Calculated properties

At the r²SCAN+rVV10 level, an isolated slab with 6 metal-atom layers built from bulk P21/c HfO$_{2}$ in the ($\bar{1}$11) orientation (with 2 H2O taken up on each face, doped with 1 Si for Hf per 44 Å² cell, dopants in the second cation layer) (remark: not checked against measurements) shows a mean effective coordination number of Si of 4.0, a mean bond length of Si of 1.627 Å, a mean Bader charge of Si of 3.22 e and a mean change in the bond vectors far from the dopants of 0.03 Å.

According to HSE06 hybrid DFT, interstitial O atom in the vicinity of the a-Al$_{2}$O$_{3}$/a-In$_{3}$GaZn$_{2}$O$_{8}$ interface (2.6 Å from interface 2 on the a-In$_{3}$GaZn$_{2}$O$_{8}$ side, q = +1: 1 O + 1 Zn neighbours, q = -2: 1 Ga + 1 In + 1 Zn neighbours) (remark: one site in one model; a metastable level; the glass itself may hold the carrier; its depth differs with its charge; this method missed its lab check) has a transition level above valence band of amorphous In3GaZn2O8 (0/-1) of 1.48 eV, a transition level below conduction band of amorphous In3GaZn2O8 (0/-1) of 0.78 eV, a transition level above valence band of amorphous Al2O3 (0/-1) of 1.97 eV and a transition level below conduction band of amorphous Al2O3 (0/-1) of 3.47 eV.

According to PBEsol ΔSCF on HSE06 geometries, an Al atom (bonded to 1 H at 1.66 Å and 5 O at 1.80 to 2.01 Å; bonded to the added H; 3.6 Å into the amorphous Al2O3 from the interface at the N face (000-1) of GaN) at interstitial H (charge -1; 3.2 Å into the amorphous Al2O3 from the interface at the N face (000-1) of GaN) in a stack of Al$_{2}$O$_{3}$/GaN(0001) interface (remark: atoms' shifts narrowly missed their lab check; one small model of the interface; the glass has partly ordered; includes a wider rearrangement of the stack; the frozen core made Al's shifts 12% off in test molecules) has a core-level Al 2p binding-energy shift (relative to the mean line inside the amorphous Al2O3 without the defect) of -1.09 eV, an initial-state part of the Al 2p shift (relative to the mean line inside the amorphous Al2O3 without the defect) of -0.87 eV and a final-state (screening) part of the Al 2p shift (relative to the mean line inside the amorphous Al2O3 without the defect) of -0.22 eV.

According to HSE06 hybrid DFT, the (Ge$_{\mathrm{Al}}$–Ge$_{\mathrm{Al}}$) defect complex in w-aluminium nitride (charge +1, spin 1/2, about Cs symmetry, nucleus: Al with 4 N at 1.88 to 1.90 Å, 3.16 Å from the atom with the most spin, mean of 2 alike) (remark: this charge is never the stable one) has a quadrupole coupling eQVzz/h of ²⁷Al of -2.20 MHz, a field-gradient asymmetry η of 0.83, a net spin on the atom (in its Voronoi cell) of 0.009 electrons, a net s spin on the atom (in its PAW sphere) of 0.001 electrons, a net p spin on the atom (in its PAW sphere) of 0.002 electrons and a net d spin on the atom (in its PAW sphere) of 0.002 electrons.

According to r²SCAN on HSE06 geometries, N on C's site next to a vacancy of C in C (space group Fd-3m) (charge 0, spin 1/2, about Cs symmetry, nucleus: C with 4 C at 1.53 to 1.55 Å, 4.41 Å from the atom with the most spin) (remark: may be spin-contaminated; in a test radical the isotropic part was over 25% off the all-electron value) has an isotropic ¹³C hyperfine coupling a of -29.8 MHz and an axial ¹³C hyperfine coupling b (A∥ = a + 2b) of -4.32 MHz.

At the harmonic transition-state theory on RPBE//rev-vdW-DF2 level, the reaction Ta(Cp)* → Ta(cyclo[CCHCHCHCH])* + H* on Si-terminated TaSi2(10-12) precovered with 11.8 Si per nm² (simulation cell of 1.53 nm² in the surface plane) shows a log10 of the forward rate constant in s⁻¹ (200 °C) of -8.2, a log10 of the forward rate constant in s⁻¹ (300 °C) of -4.5, a log10 of the forward rate constant in s⁻¹ (400 °C) of -1.8 and a log10 of the backward rate constant in s⁻¹ (300 °C, per site at unit coverages) of -1.2.

At the r²SCAN+rVV10 level, a shorted capacitor of wurtzite Ga0.67Sc0.33N (0001) between B-ended ZrB2(0001) electrodes (8 cation planes thick, ordered alloy with zigzag chains of the rarer cation, AlB2-type ZrB2 strained to fit the film, abrupt single-domain model) (remark: not checked against measurements) shows an out-of-plane zero-field polarization of the structure in the film's middle (counted from the layered hexagonal structure) of 119.0 μC/cm², an electric displacement field in the film's middle of 122.0 μC/cm², an out-of-plane strain in the film's middle (relative to the bulk at the same in-plane lattice) of 0.3 % and a mean out-of-plane polar cation-anion offset in the bulk of 0.58 Å.

According to r2SCAN meta-GGA, an O atom (bonded to 1 Ga and 3 Zn; 3.09 Å from the defect) (the lower in coupling of 2 such) at an O vacancy (charge 0; the missing O was bonded to 1 Ga and 3 Zn; nearest metals Zn at 1.4 Å, Ga at 1.6 Å, Zn at 2.4 Å, Zn at 2.6 Å and Zn at 3.3 Å) in amorphous oxide with a metal composition of In:Ga:Zn = 1:3:6 (remark: such values missed their lab check; a learned potential made the glass; includes a lasting rearrangement of the glass) has a quadrupole coupling C_Q of ¹⁷O of -1.91 MHz and a field-gradient asymmetry η of 0.13.

At the rev-vdW-DF2 level, an ordered monolayer of the amine C18H39N (R-NH2 → RNH2*, R = octadecyl) on bare rutile TiO2(110) (2.61 molecules per nm², 1 per cell) (remark: not checked against measurements; sensitive to the slab's thickness) shows a reaction energy per molecule (from the uncoated surface and the gas, negative if favourable) of -2.81 eV and a reaction energy per area (from the uncoated surface and the gas, negative if favourable) of -7.3 eV/nm².

At the DD-PBE0 on HSE06 geometries level, the (Sr$_{\mathrm{Hf}}$–W$_{\mathrm{Hf}}$) defect complex in HfZrO$_{4}$ (hafnium zirconate) (space group Pc) (polar orthorhombic phase, Hf and Zr in alternate (001) planes, charge +1, spin 1/2, about C1 symmetry, nucleus: Hf with 7 O at 2.03 to 2.27 Å, 2.08 Å from the atom with the most spin) (remark: this charge is never the stable one; the isotropic part lacks core polarization) shows an isotropic ¹⁷⁷Hf hyperfine coupling a of -24.4 MHz and an axial ¹⁷⁷Hf hyperfine coupling b (A∥ = a + 2b) of -0.80 MHz.

According to LAK on r²SCAN geometries, a Zn atom (bonded to 4 O; 2.59 Å from the defect) at interstitial H (charge -1; as a hydroxyl; nearest metals Zn at 2.5 Å, Zn at 2.6 Å, Zn at 2.6 Å, Zn at 2.7 Å and In at 2.7 Å) in amorphous indium-zinc oxide (1:5 In:Zn) (remark: such values missed their lab check; a learned potential made the glass; it may ionize in a larger cell; metals trap two of the electrons, and in HSE06 such forms are almost never as stable as charge +1; includes a lasting rearrangement of the glass) has a quadrupole coupling C_Q of ⁶⁷Zn of 20.3 MHz.

At the LAK with a full core hole on r²SCAN geometries level, an O atom (neighbours Zn at 1.79 Å (which has 3 O), Zn at 1.91 Å (4 O), Zn at 1.91 Å (4 O); 3.02 Å from the defect) at an O vacancy (charge 0; the missing O was bonded to 1 Ga and 2 Zn; nearest metals Ga at 1.5 Å, Zn at 1.5 Å, Zn at 2.2 Å, Zn at 3.2 Å and Zn at 3.6 Å) in amorphous gallium-zinc oxide (1:5 Ga:Zn) (broadening of 1 eV, energy axis shifted so the ZnO peak matches experiment) (remark: such values missed their lab check; a learned potential made the glass) shows an onset of the O K-edge absorption (where the cross-section reaches 0.25 Mb) of 531.25 eV, a centroid of the O K-edge absorption (over 528 to 548 eV) of 538.80 eV, a peak energy of the O K-edge absorption (1st of 4 peaks) of 534.0 eV, a peak energy of the O K-edge absorption (2nd of 4 peaks) of 536.7 eV, a peak energy of the O K-edge absorption (3rd of 4 peaks) of 544.7 eV and a peak energy of the O K-edge absorption (4th of 4 peaks) of 546.8 eV.

According to r2SCAN meta-GGA, the (Si$_{\mathrm{Al}}$–v$_{\mathrm{Al}}$) defect complex in corundum (aluminum(III) oxide) (charge 0, C3 symmetry, atom: the defect's Si, with 6 O as neighbours) has an on-site force constant (stiffest axis, with all other atoms held) of 28.9 eV/Å², an on-site force constant (middle axis, with all other atoms held) of 28.2 eV/Å² and an on-site force constant (softest axis, with all other atoms held) of 22.5 eV/Å².

At the r2SCAN meta-GGA level, vacant O site near the junction of SiO$_{2}$ with the (111) surface of Si (site in the amorphous SiO$_{2}$ film, 2.5 Å off interface 2, CN = 2 (Si)) (remark: one site in one model; the carrier is trapped on other atoms nearby; its rebonding leaves an atom further out short of a bond; the defect moves or rebonds away from this site; the same calculation in HSE06 missed its lab check) shows an effective correlation energy U (charge +1) of -2.66 eV.

According to ωB97M-V//ωB97X-D3(BJ), the gas-phase ligand exchange SnCl4 + GeH4 → SnHCl3 + GeH3Cl (remark: not checked against measurements) has a reaction enthalpy at 298 K of 2.0 kJ/mol, a Gibbs energy of reaction at 100 °C and 1 bar of -8.2 kJ/mol, a Gibbs energy of reaction at 200 °C and 1 bar of -11.3 kJ/mol, a Gibbs energy of reaction at 300 °C and 1 bar of -14.5 kJ/mol and a Gibbs energy of reaction at 400 °C and 1 bar of -17.7 kJ/mol.

According to DD-PBE0 on HSE06 geometries, N$_{\mathrm{Ga}}$ in wurtzite gallium mononitride (space group P6$_{3}$mc) (charge -2, spin 1, about C1 symmetry, nucleus: Ga with 4 N at 1.84 to 2.01 Å, 2.79 Å from the atom with the most spin) (remark: the state is in doubt; the ground state is unsure) has a quadrupole coupling eQVzz/h of ⁶⁹Ga of -34.0 MHz and a net spin on the atom (in its Voronoi cell) of 0.003 electrons.

According to PBEsol + Kubo-Greenwood, randomly distributed substitutional Ag on W sites in cubic W (wolfram) (space group Im$\bar{3}$m) (N$_{defects}$/N$_{sites}$ = 12.0/100, static ions, directional average) (remark: spin-orbit coupling, which is left out, would probably raise it) has a residual resistivity of 74.1 μΩ cm and a residual resistivity per defect concentration of 6.2 μΩ cm per % of sites.

At the B2GP-PLYP-D3(BJ)//ωB97X-D3(BJ) level, the gas-phase ion-pair formation e⁻ + MnCp(CO)2(NH3) → Mn(CO)2(NH3)⁺ + Cp⁻ + e⁻ (remark: not checked against measurements; spin-contaminated) shows a thermochemical threshold energy at 0 K of 8.80 eV.

At the B3LYP-D4/C-PCM level, H$_{2}$SO$_{4}$-mediated W–O bond scission in the WO$_{3}$ model cluster WO$_{2}$(OH)-OWO$_{2}$OH in water (extra explicit H2O: 3, etchant: 1 mol/L, preassociated, pathway: metal binds incoming ligand first) (remark: this method missed its lab check; the metal has fewer neighbors than in many solids, so may react far more easily than its film; the metal may hold too few waters; ωB97M-V's barriers on metals are below measured ones; forms with a further bridge, which can be much lower, were left out) shows a Gibbs energy rise at 25 °C (between the two points that set ωB97M-V's barrier) of 40.0 kJ/mol.

According to HSE06 hybrid DFT, a Ga atom (bonded to 2 O at 1.81 to 1.85 Å, 1 N at 2.20 Å and 1 Si at 2.48 Å; 1.3 Å from the defect's centre; 1.4 Å into the amorphous SiO2 from the interface at the N face (000-1) of GaN) at an O vacancy (charge 0; 1.7 Å into the amorphous SiO2 from the interface at the N face (000-1) of GaN) in a stack of SiO$_{2}$ on the polar planes of GaN (remark: one small model of the interface) has an intrinsic-atomic-orbital (IAO) charge of Ga (ground state) of 0.75 e.

At the r2SCAN meta-GGA level, vacancy-mediated migration of palladium in hexagonal NbSi$_{2}$ (niobium disilicide) (space group P6$_{2}$22) (on the Nb sublattice, in a pair with one Nb vacancy) (remark: not checked against measurements) shows a solute-vacancy binding energy (positive if they attract) of 0.29 eV.

At the B2GP-PLYP-D3(BJ)//ωB97X-D3(BJ) level, the gas-phase dissociative ionization e⁻ + Hf(NiPr2)(OMe)3 → Hf(OMe)3⁺ + NiPr2 + 2 e⁻ (remark: not checked against measurements) shows a thermochemical threshold energy at 0 K of 9.98 eV.

According to ωB97X-D3(BJ), the reactant complex of the gas-phase protolysis MoCp2Cl2 + HI → MoCp2ClI + HCl (S = 0) has a H-Cl distance (bond that the reaction forms) of 2.06 Å and a H-Cl Mayer bond order (bond that the reaction forms) of 0.14.

At the HSE06 on r²SCAN geometries level, an O atom (bonded to 4 In; 3.40 Å from the defect) at interstitial H (charge -1; as a hydroxyl; nearest metals In at 2.6 Å, In at 2.7 Å, In at 2.7 Å, In at 2.9 Å and In at 3.5 Å) in amorphous In2O3 (remark: such values missed their lab check; a learned potential made the glass; it may ionize in a larger cell; metals trap two of the electrons, and in HSE06 such forms are almost never as stable as charge +1; includes a lasting rearrangement of the glass) shows a quadrupole coupling C_Q of ¹⁷O of 3.02 MHz.